DFT results

compound  space group  functional  result
Rb2Cu2PaTe4  C2/m  r2SCAN+rVV10  electron effective mass m_n* (density of states) 1.3 m_0; N_c at room temperature 3.9e+19 cm⁻³; energy difference from the first conduction band to the next with the same spin 0.29 eV; m_h* (DOS) 20 m_0; N_v at room temperature 2.3e+21 cm⁻³; E(VB) − E(VB−1) in the spin channel of the valence-band maximum 0.20 eV
La3In5S12  Ia-3d  r2SCAN+rVV10  electron effective mass m_n* (density of states) 0.29 m_0; N_c at room temperature 4e+18 cm⁻³; energy separation to the next conduction band 0.13 eV; effective hole mass 3.3 m_0; m_h* (DOS) 6.3 m_0; N_v at room temperature 4e+20 cm⁻³
La2CoGaO6  R-3  r2SCAN+U  electron effective mass m_n* (density of states) 2.2 m_0; N_c at room temperature 8.2e+19 cm⁻³; energy separation to the next conduction band 1.15 eV; effective hole mass 4.0 m_0; m_h* (DOS) 9.8 m_0; N_v at room temperature 7.7e+20 cm⁻³
MnP2O7  P-1  r2SCAN+U  electron effective mass m_n* (density of states) 9.4 m_0; N_c at room temperature 7.2e+20 cm⁻³; energy difference from the first conduction band to the next with the same spin 0.00 eV; energy separation to the opposite-spin conduction band minimum 0.80 eV; effective hole mass 4.8 m_0; m_h* (DOS) 4.9 m_0
C7H5NO5  P-1  r2SCAN+rVV10  electron effective mass m_n* (density of states) 7.8 m_0; N_c at room temperature 5.4e+20 cm⁻³; energy separation to the next conduction band 0.01 eV; effective hole mass 4.3 m_0; m_h* (DOS) 4.0 m_0; N_v at room temperature 2e+20 cm⁻³
CuMg(SeO3)2  C2/m  DFT (r2SCAN)  electron effective mass m_n* (density of states) 13 m_0; N_c at room temperature 1.1e+21 cm⁻³; energy difference from the first conduction band to the next with the same spin 2.37 eV; effective hole mass 19 m_0; m_h* (DOS) 15 m_0; N_v at room temperature 1.5e+21 cm⁻³
SrYAgTe2Se  Cmcm  r2SCAN+rVV10  electron effective mass m_n* (density of states) 0.62 m_0; N_c at room temperature 1.2e+19 cm⁻³; energy separation to the next conduction band 0.27 eV; effective hole mass 0.57 m_0; m_h* (DOS) 0.72 m_0; N_v at room temperature 1.5e+19 cm⁻³
Na2AgICl6  P1  r2SCAN+rVV10  electron effective mass m_n* (density of states) 2.8 m_0; N_c at room temperature 1.2e+20 cm⁻³; energy separation to the next conduction band 0.46 eV; effective hole mass 1.4 m_0; m_h* (DOS) 3.7 m_0; N_v at room temperature 1.8e+20 cm⁻³
ferroelectric perovskite cadmium titanate  Pna2_1  DFT (r2SCAN)  electron effective mass m_n* (density of states) 6.2 m_0; N_c at room temperature 3.8e+20 cm⁻³; energy separation to the next conduction band 0.00 eV; effective hole mass 2.7 m_0; m_h* (DOS) 2.6 m_0; N_v at room temperature 1.1e+20 cm⁻³
alpha-iron tetraphosphide  -  DFT (r2SCAN)  electron effective mass m_n* (density of states) 1.3 m_0; N_c at room temperature 3.7e+19 cm⁻³; energy separation to the next conduction band 0.00 eV; effective hole mass 1.3 m_0; m_h* (DOS) 2.1 m_0; N_v at room temperature 7.8e+19 cm⁻³
Ag3VSe3S  R3m  r2SCAN+rVV10  electron effective mass m_n* (density of states) 12 m_0; N_c at room temperature 1e+21 cm⁻³; energy separation to the next conduction band 0.00 eV; effective hole mass 0.83 m_0; m_h* (DOS) 0.88 m_0; N_v at room temperature 2.1e+19 cm⁻³
Nb3TeI7  P3m1  r2SCAN+rVV10  electron effective mass m_n* (density of states) 1.2 m_0; N_c at room temperature 3.3e+19 cm⁻³; energy separation to the next conduction band 0.79 eV; effective hole mass 4.5 m_0; m_h* (DOS) 7.3 m_0; N_v at room temperature 4.9e+20 cm⁻³